First-principles data

Q: What does r²SCAN+rVV10 give for ZrAtBr2 (space group #40)?
A: The Zr 4d orbital occupancy per atom is 2.8, the centroid of the occupied Zr 4d PDOS (EF = 0) is -3.97 eV, the At 6p orbital occupancy per atom is 5.1, the centroid of the occupied At 6p PDOS (EF = 0) is -3.64 eV, the Br 4p orbital occupancy per atom is 5.3 and the centroid of the occupied Br 4p PDOS (EF = 0) is -4.86 eV.

Task: estimate the r2SCAN result for Sn2MgNa2S6 (space group #12).
Answer: calculated direct band gap 2.28 eV and calculated SOC-corrected band gap 2.05 eV

Task: estimate the r2SCAN result for Eu5O4(SeO3)2Br3 (space group C2/m).
Answer: average Bader charge of Eu 2.08 e, average Bader charge of Se 2.10 e, average Bader charge of Br -0.72 e and average Bader charge of O -1.25 e

Task: estimate the r²SCAN+rVV10 result for RbLiN2H4 (space group #62).
Answer: average Bader volume per Rb atom 24.6 Å³, average Bader volume per Li atom 3.2 Å³, average Bader volume per N atom 18.8 Å³ and average Bader volume per H atom 4.2 Å³

Q: What does r2SCAN give for Zr3NiGe3 (space group C2/m)?
A: The Ge 4p orbital occupancy per atom is 3.0 and the centroid of the occupied Ge 4p PDOS (EF = 0) is -3.56 eV.

Task: estimate the r²SCAN shifted to the HSE06 gap result for WLiSbO6 (space group #60).
Answer: long-wavelength index of refraction 2.02, electronic dielectric constant 4.09, index of refraction n for 589 nm light 2.07, Δn(λ → ∞) 0.064, double refraction for 589 nm light 0.072 and constringence 33

Q: What does r2SCAN give for GaCoU (space group #189)?
A: The U 6d partial density of states at the Fermi level per eV per U atom is 0.40, the U 5f partial density of states at the Fermi level per eV per U atom is 1.01, the Co 3d partial density of states at the Fermi level per eV per Co atom is 0.27, the Ga 4s partial density of states at the Fermi level per eV per Ga atom is 0.019 and the Ga 4p partial density of states at the Fermi level per eV per Ga atom is 0.24.

Task: estimate the HSE06 result for SnMnZnS4 (space group #74).
Answer: calculated direct band gap 0.71 eV

Q: What does r2SCAN give for SnCuAs2 (space group #31)?
A: The imaginary part of the dielectric constant due to interband transitions at 3 eV is 10 and the imaginary part of the dielectric constant due to interband transitions at 5 eV is 10.

Task: estimate the r²SCAN+U result for TaU3Cs2O12 (space group #12).
Answer: E_form -3.14 eV per atom

Q: What does r2SCAN give for CdNiCs2H6 (space group #225)?
A: The calculated direct band gap is 1.99 eV.

Task: estimate the r2SCAN result for Cu6Mg5Sc (space group #65).
Answer: absorption cross section per unit volume of a small sphere in water from 400 to 700 nm 18 μm²/μm³ and absorption cross section per unit volume of a small sphere in water from 700 to 1350 nm 2.7 μm²/μm³